Calculated properties

PET-OMat-S (machine-learned potential) gives a neutral Ag monovacancy (V<sub>Ag</sub>) in Sn<sub>2</sub>Cu<sub>2</sub>Au<sub>3</sub>Ag (Pm, #6) (32-atom host supercell, chemical potentials taken from the elemental phases) (remark: doubtful: it relaxed to a cell whose proportions differ from the given one's by over 8%) a formation enthalpy of 0.34 eV.

DFT (LDA) predicts that a neutral P vacancy (next to 4 Ga) in Ga4AlP2As3 (P1) (30-atom cell, from the pure elements) (remark: doubtful: it includes the strain energy of another functional's geometry) has a formation enthalpy of 3.41 eV.

DFT-HSE06 predicts that a neutral Si monovacancy (V<sub>Si</sub>) (next to 2 Ge, 3 Mo, 3 Si and 2 Ta) in MoTa<sub>2</sub>Ge<sub>2</sub>Si<sub>4</sub> (C2, #5) (27-atom host supercell, chemical potentials taken from the elemental phases) (remark: doubtful: it includes the strain energy of another functional's geometry) has a formation enthalpy of 1.56 eV.

GAM gives a neutral Cd monovacancy (V<sub>Cd</sub>) (site 3 of 5) in ZnCd<sub>5</sub>STe<sub>5</sub> (P3m1, #156) (36-atom host supercell, chemical potentials taken from the elemental phases) (remark: doubtful: it includes the strain energy of another functional's geometry) a formation enthalpy of 1.79 eV.

SCAN+rVV10 gives a neutral Ag monovacancy (V<sub>Ag</sub>) (next to 6 Ag and 6 Al) in Al<sub>5</sub>Ag<sub>3</sub> (P2/m, #10) (Ag-rich environment, 32 atoms per supercell) (remark: doubtful: it includes the strain energy of another functional's geometry) a formation enthalpy of 0.87 eV.

HSE06+D3(BJ) gives a neutral Zr monovacancy (V<sub>Zr</sub>) (13-fold site) in Zr<sub>3</sub>Te<sub>2</sub> (I4/mmm, #139) (Zr-rich environment, 25 atoms per supercell) (remark: doubtful: it includes the strain energy of another functional's geometry) a formation enthalpy of 3.33 eV.

DFT (LDA) gives neutral antisite Ge on the Ga sublattice (Ge<sub>Ga</sub>) in GaMn<sub>4</sub>Ge<sub>3</sub> (R3, #146) (32-atom host supercell, chemical potentials taken from the elemental phases) (remark: doubtful: it includes the strain energy of another functional's geometry) a formation enthalpy of -0.10 eV.

DFT-r2SCAN gives a neutral Zr monovacancy (V<sub>Zr</sub>) (site 2 of 2) in ordered Zr<sub>3</sub>Ga<sub>0.5</sub>Al<sub>0.5</sub> (P-6m2, #187) (24-atom host supercell, chemical potentials taken from the elemental phases) a formation enthalpy of 1.88 eV.

DFT-HSE06 gives a neutral Se monovacancy (V<sub>Se</sub>) (next to 3 Cd and 1 Mg) in Cd<sub>4</sub>MgS<sub>3</sub>Se<sub>2</sub> (P1, #1) (30-atom host supercell, chemical potentials taken from the elemental phases) (remark: doubtful: it includes the strain energy of another functional's geometry) a formation enthalpy of 3.19 eV.

r²SCAN+rVV10 predicts that neutral antisite Si on the Ge sublattice (Si<sub>Ge</sub>) (next to 1 C) in Ge<sub>3</sub>Si<sub>2</sub>C (P3m1, #156) (54-atom host supercell, chemical potentials taken from the elemental phases) has a formation enthalpy of -0.46 eV.

DFT-r2SCAN gives a neutral interstitial H atom (H<sub>i</sub>) in Bi<sub>2</sub>Ba<sub>4</sub>O (P2<sub>1</sub>/m, #11) (28-atom host supercell, chemical potentials taken from the elemental phases) a formation enthalpy of 0.46 eV.

DFT-r2SCAN predicts that a neutral interstitial H atom (H<sub>i</sub>) in Cr<sub>3</sub>B<sub>2</sub> (P4/mbm, #127) (B-rich environment, 30 atoms per supercell) has a formation enthalpy of 0.80 eV.

DFT-r2SCAN gives a neutral Ti monovacancy (V<sub>Ti</sub>) (site 2 of 4) in BiNbTi<sub>6</sub> (Amm2, #38) (32-atom host supercell, chemical potentials taken from the elemental phases) a formation enthalpy of 1.38 eV.

WC predicts that a neutral Cu interstitial in SnGe14Si (R3m) (48-atom cell, from the pure elements) (remark: doubtful: it includes the strain energy of another functional's geometry) has a formation enthalpy of 1.82 eV.

SevenNet-0 (machine-learned potential) gives a neutral Ru-on-Ta antisite (14-fold site) in Ta3WRu2 (P4/mmm) (24-atom cell, from the pure elements) a formation enthalpy of 0.23 eV.

DFT-HSE06 gives a neutral C monovacancy (v<sub>C</sub>) (site 4 of 6) in V<sub>2</sub>NbTa<sub>3</sub>C<sub>6</sub> (P3m1, #156) (48-atom host supercell, chemical potentials taken from the elemental phases) (remark: doubtful: it includes the strain energy of another functional's geometry) a formation enthalpy of 0.03 eV.

DFT-r2SCAN predicts that a neutral Ga monovacancy (V<sub>Ga</sub>) in GaSc<sub>3</sub> (Pm-3m, #221) (Sc-rich environment, 32 atoms per supercell) has a formation enthalpy of 2.60 eV.

DFT-r2SCAN predicts that a neutral Cu vacancy in RbNaCuP (P21/m) (32-atom cell, from the pure elements) has a formation enthalpy of 1.35 eV.

DFT-HSE06 predicts that a neutral Vac_{Al} center in Ta2MoAlN2 (P4/nmm) (48-atom supercell, referenced to the pure elements) (remark: doubtful: it includes the strain energy of another functional's geometry) has a formation enthalpy of -0.48 eV.

rev-vdW-DF2 predicts that a neutral Al monovacancy (V<sub>Al</sub>) (next to 5 Ag, 3 Al and 4 Cu) in Al<sub>4</sub>CuAg<sub>2</sub> (Imm2, #44) (35-atom host supercell, chemical potentials taken from the elemental phases) (remark: doubtful: it includes the strain energy of another functional's geometry) has a formation enthalpy of 0.69 eV.

DFT (LDA) predicts that a neutral Sb-on-Bi antisite in SrZnBiSb (C2/m) (32-atom cell, from the pure elements) (remark: doubtful: it includes the strain energy of another functional's geometry) has a formation enthalpy of -0.04 eV.

vdW-DF gives neutral antisite Mg on the Si sublattice (Mg<sub>Si</sub>) in Mg<sub>2</sub>Si (magnesium silicide) (P4/nmm, #129) (Mg-rich environment, 24 atoms per supercell) (remark: doubtful: it includes the strain energy of another functional's geometry) a formation enthalpy of 1.43 eV.

GAM gives a neutral In monovacancy (V<sub>In</sub>) (site 2 of 4) in Ga<sub>2</sub>In<sub>4</sub>PAs<sub>5</sub> (P1, #1) (36-atom host supercell, chemical potentials taken from the elemental phases) (remark: doubtful: it includes the strain energy of another functional's geometry) a formation enthalpy of 2.70 eV.

rVV10 gives a neutral S_{Se} center (next to 3 Hf) in HfTaS2Se2 (P3m1) (24-atom supercell, referenced to the pure elements) a formation enthalpy of -0.70 eV.

DFT-HSE06 gives a neutral Ti monovacancy (V<sub>Ti</sub>) (next to 4 Mo, 4 Ni and 6 Ti) in Ni<sub>2</sub>MoTi<sub>3</sub> (P4/mmm, #123) (24-atom host supercell, chemical potentials taken from the elemental phases) (remark: doubtful: it includes the strain energy of another functional's geometry) a formation enthalpy of 3.01 eV.

PBEsol+D3(BJ) gives a neutral In monovacancy (V<sub>In</sub>) (next to 2 N and 2 P) in Al<sub>2</sub>In<sub>2</sub>N<sub>3</sub>P (Pm, #6) ((001) biaxial strain ε = -2.4% (indexed on the ordered crystal's axes), 32 atoms per cell, elemental reference states) (remark: doubtful: it includes the strain energy of another functional's geometry) a formation enthalpy of -0.74 eV.

PET-OMAD-S (machine-learned potential) predicts that neutral antisite Sc on the Pt sublattice (Sc<sub>Pt</sub>) in ZnAgPt<sub>2</sub>Sc<sub>4</sub> (R-3m, #166) (32-atom host supercell, chemical potentials taken from the elemental phases) has a formation enthalpy of 3.21 eV.

PET-MAD-S 1.6 (machine-learned potential) gives a neutral Sc self-interstitial (Sc<sub>i</sub>) in Sn<sub>3</sub>Pt<sub>2</sub>Sc<sub>3</sub> (P31m, #157) (24-atom host supercell, chemical potentials taken from the elemental phases) a formation enthalpy of 1.24 eV.

optB88-vdW predicts that a neutral Sr vacancy (10-fold site) in Sr2ZnAsBi (Cmc21) (30-atom cell, from the pure elements) (remark: doubtful: it includes the strain energy of another functional's geometry) has a formation enthalpy of 3.48 eV.

DFT-PBEsol predicts that a neutral Br vacancy in RbMnVBr6 (P312) (27-atom cell, from the pure elements) has a formation enthalpy of 1.88 eV.

MACE-MPA-0 (machine-learned potential) predicts that a neutral Rb monovacancy (V<sub>Rb</sub>) in RbO<sub>8</sub> (P4/mmm, #123) (O-rich environment, 36 atoms per supercell) (remark: doubtful: it includes the strain energy of another functional's geometry) has a formation enthalpy of -1.85 eV.

r²SCAN+D3(BJ) predicts that neutral antisite Se on the S sublattice (Se<sub>S</sub>) (site 1 of 6) in ZrHf<sub>4</sub>S<sub>6</sub>Se<sub>4</sub> (P3m1, #156) (45-atom host supercell, chemical potentials taken from the elemental phases) has a formation enthalpy of 0.49 eV.